thortveitite-type In2Ge2O7 by PBE → calculated VBM–CBM gap 1.78 eV [measured: band gap = 4.43 eV]
NaMnO2 in Cmc2_1 by r2SCAN+U+rVV10 → theoretical density 4.25 g/cm^3, E_compound − E_competing phases 35 meV per atom [measured: NaMnO2 (β, Pmmn): density = 4.2 g/cm³]
Fe2Co2RhIr3 in R3m by r2SCAN → theoretical density 14.16 g/cm^3, E_compound − E_competing phases 95 meV per atom, energy of cohesion 5.73 eV/atom, Fermi-level density of states 0.54 per eV per atom
KNaNi2F6 in Cmcm by r2SCAN → magnetic moment per atom 0.00 μB/atom
CsNdTe2 in R-3m by r2SCAN+rVV10 → theoretical density 5.35 g/cm^3, E_compound − E_competing phases -100 meV per atom
TiPO3F3 in P21/c by r2SCAN+rVV10 → G 21 GPa, modulus of elasticity 49 GPa
Ho3ScS6 in R-3 by r2SCAN+rVV10 → theoretical density 4.98 g/cm^3
CsZn4P3 in P4/mmm by DD-RSH-CAM with spin-orbit coupling → calculated VBM–CBM gap 1.22 eV